Simulation summary

We ran DFT-r2SCAN on the (133) PdCe₄O₉ surface [No. 69] and found that its E_ads(NH₃) on a metal or metalloid ion is -1.93 eV.
When the (111) alpha-PbO2-type titanium dioxide surface (on: cation) is calculated with r2SCAN+U, the E_ads(NH₃) on a metal or metalloid ion is -1.42 eV.
When the (010) surface of Li2ZnPtTi2O8 [P212121] (on: cation) is calculated with DFT-r2SCAN, the E_ads(NH₃) on a metal or metalloid ion is -1.88 eV.
We ran DFT-r2SCAN on the (001) Ti₂PtMgLi₂O₈ surface [No. 96] (on: cation) and found that its E_ads(NH₃) on a metal or metalloid ion is -1.93 eV.
We ran r2SCAN+U on the (201̄) WTiAu₂O₆ surface [No. 5] (on: cation) and found that its E_ads(NH₃) on a metal or metalloid ion is -1.46 eV.
We ran r2SCAN+U on the (100) PtNi₆O₈ surface [No. 225] (on: cation) and found that its E_ads(NH₃) on a metal or metalloid ion is -1.71 eV.
When the (001) TiZr₃Ba₄O₁₂ surface [No. 123] is calculated with DFT-r2SCAN, the E_ads(NH₃) on a metal or metalloid ion is -0.84 eV.
When the (110) surface of GaVO4 [Cmcm] (on: cation) is calculated with r2SCAN+U (remark: with the NH3 split), the E_ads(NH₃) on a metal or metalloid ion is -2.19 eV.